First-principles data

| formula | system | theory | remark | T<sub>max</sub> of the ALD window (temperature scan from 50 to 400 °C) [°C] |
|---|---|---|---|---|
| Rh thermal ALD on Rh(111) (precursor: RhCp(1,3-butadiene), reactant: (CH3)2NNH2) | doses: 10 Pa for 2 s then 100 Pa for 10 s, with 5 s purges | a mean-field microkinetic model on RPBE//rev-vdW-DF2 (worse than guessing on published processes) | this model missed its lab check; the precursor already loosens a ligand as it lands; the model has no sink for the precursor's carbon, so any that stays limits growth; no sign that the precursor is stable | 400 |
| thermal atomic layer deposition of ruthenium on Ru(0001) from (ethylbenzene)(1,3-cyclohexadiene)ruthenium and then O<sub>3</sub> | doses: 10 Pa for 2 s then 100 Pa for 10 s, with 5 s purges, PhEt: ethylbenzene, chd: 1,3-cyclohexadiene | a mean-field microkinetic model on r2SCAN+rVV10//rev-vdW-DF2 (worse than guessing on published processes) | this model missed its lab check; the model has no sink for the precursor's carbon, so any that stays limits growth; no sign that the precursor is stable | 400 |
| thermal ALD of Ir on Ir(211) using CpIr(C2H4)2 and NH<sub>3</sub> | doses: 10 Pa for 2 s then 100 Pa for 10 s, with 5 s purges | a mean-field microkinetic model on rev-vdW-DF2 (worse than guessing on published processes) | this model missed its lab check; every site acts as a step edge in the model; the precursor already loosens a ligand as it lands; the model has no sink for the precursor's carbon, so any that stays limits growth; no sign that the precursor is stable; rests on which adsorbates are assumed to crowd each other; the precursor may go on decomposing, so the real window may end far lower; the film may be impure | 400 |